First-principles data

Formula, Space group, Case, Method, Remark, Result, observed
S8 Sn1 Ti1 Zr2, C2/m, -, GGA-PBEsol, -, calculated Eg 0.00 eV, -
As2 Ga7 P4 Sb1, P1, "Cu_i (q = 0) center, 28-atom supercell", PBEsol+D3(BJ), -, calculated max. energy gap near EF 0.420 eV; calculated energy gap between occupied and unoccupied states 0.000 eV, -
Mn2Sb, P4/nmm, "(100) surface, 7.7 Å film", GGA-PBEsol, not the ground state, work function φ 4.29 eV, -
Ag1 In1, -, "thin (100)-oriented layer, ~7 Å thick, indexed on the ordered crystal's axes, outermost In replaced by Al", rev-vdW-DF2, -, work function φ 4.52 eV, -
2H-carborundum, P6_3mc, "Sb_C center, 1 out of 24", GGA-PBEsol, -, substitutional energy 7.34 eV, -
Cu5 In3 O4, P2, "(100) surface, 9.0 Å thick", r²SCAN, -, work function φ 3.74 eV, -
NaCl-type strontium monotelluride, -, "I_Te center, 1 out of 16", LDA, doubtful: it includes the strain energy of another functional's geometry, substitutional energy 0.41 eV, -
L10 PdAu, P4/mmm, -, r²SCAN, doubtful, density of states N(E) averaged over approximately EF ± 0.2 eV 0.550 states/eV per atom, -
Au1 Pt1, P4/mmm, -, LDA, doubtful, density of states N(E) averaged over approximately EF ± 0.4 eV 0.795 states/eV per atom, -
lithium metagermanate (Li2GeO3), Cmc2_1, "(100) surface, 14.5 Å thick", GGA-PBE, -, IP 6.24 eV, -
zinc-blende aluminium phosphide, -, "(110) surface, 11.7 Å thick", TPSS, -, IP 5.80 eV, -
Ge1 O3 Ti1, R-3, "2D form, layer count 1", r2SCAN+rVV10, -, IP 6.09 eV, -
Al6 Nb1 Ti1, C2/m, -, SCAN, -, density of states N(E) averaged over approximately EF ± 0.4 eV 0.310 states/eV per atom, -
P1 Ti2, P-62m, "V_P (q = 0) center (site 2 of 2), 27-atom simulation cell, P-rich chemical potentials", GGA-PBE, -, ΔEf 3.75 eV, -
K2PdCl6, Fm-3m, "(111) surface, 17.2 Å film", r²SCAN, -, IP 7.19 eV, -
Mn1 O6 Se2, P2_1/c, -, r²SCAN, -, max. atomic spin moment ms 2.819 μB, -
Ga1 In3 Se3 Te1, P3m1, "Sb_Se center (site 1 of 3), 1 out of 12", PET-OMat-S+D3(BJ) (machine-learned potential), -, substitutional energy 1.19 eV, -
Ge1 Sb2 Sn1 Te5, Cm, "(010) surface, 6.2 Å thick", LDA, -, electron affinity χ 3.90 eV, -
zinc tin trioxide (ZnSnO3), R3c, "Ga_Zn center, 1 out of 8", GGA-PBE, -, a-axis length 5.359 Å; lattice parameter c 14.31 Å; mean dopant–neighbour distance over the 3 closest atoms 1.966 Å; ΔV_atom/V_atom 0.954 %, -
titania (TiO2), Pnma, "(001) surface, 4.5 Å thick", AM05, -, electron affinity χ 3.90 eV, "TiO2 (rutile, P42/mnm): electron affinity = 4 eV (single crystal, vacuum-reduced n-type, derived using Au work function 4.9 eV, Au Schottky barrier height)"
C1 N4 Nb3 Ta2, I4/mmm, "(110) surface, 4.4 Å thick", GGA-PBEsol, -, mean nearest-neighbour (NN) spacing 2.160 Å; film thickness t from the outermost nuclear positions 2.539 Å; minimum atomic pair distance r_min 2.143 Å, -
SnSiO4, P21, "(001) surface, 9.4 Å film", GGA-PBEsol, -, electron affinity χ 5.71 eV, -
rutile GeO2, P42/mnm, "(001) surface, 4.4 Å film", GGA-PBE, -, electron affinity χ 6.36 eV, -
ordered InP0.25As0.75, Pm, -, r²SCAN, -, atomic volume 27.8 Å³ per atom, -
WC-type tantalum monocarbide, -, -, PET-OMAD-S (machine-learned potential), -, elastic stiffness c44 97.48 GPa, -
Mo1 S1 Se1, P-3m1, "2D form, layer count 1", GGA-PBEsol, doubtful, electron affinity χ 3.55 eV, -
Mo1 S2 Se2 W1, Cm, "2D form, 2-layer stack", r2SCAN+D3(BJ), -, mean nearest-neighbour (NN) spacing 2.444 Å; height difference Δz between the highest and lowest atoms 9.565 Å; average spacing between adjacent layers 6.345 Å, -
Hf2 Nb1 Zn6 Zr3, Cmm2, -, GGA-PBE, -, mass per unit volume 8.467 g/cc; mean nearest-neighbour (NN) spacing 2.792 Å; a-axis length 4.278 Å; lattice constant b 12.82 Å; lattice parameter c 7.982 Å; average bond length from Hf to its 12 closest atoms 3.043 Å, -
strontium disilicide (SrSi2), P-3m1, "(11-20) surface, 9.9 Å thick", vdW-DF-cx, doubtful: it includes the strain energy of another functional's geometry, specific surface energy 0.84 J/m^2, -
Br1 Cs1 I1 K1, Pmm2, "V_Br (q = 0) center, 32-atom supercell, +1% in-plane biaxial strain, (100)-oriented in the ordered crystal's frame", GGA-PBEsol, "doubtful: the moment doesn't fit the electron count, so bands are partly filled on this k-mesh", total spin magnetic moment of the cell 0.748 μB; max. atomic spin moment ms 0.008 μB, -
hcp Ni, P63/mmc, "(10-10) surface, 17.2 Å film", GGA-PBE, -, mean nearest-neighbour (NN) spacing 2.460 Å; film thickness t from the outermost nuclear positions 15.55 Å; minimum atomic pair distance r_min 2.409 Å, -
Ga1 In1 O3, R-3, "(0001) surface, 4.7 Å thick", MACE-MPA-0 (machine-learned potential), -, specific surface energy 1.26 J/m^2, -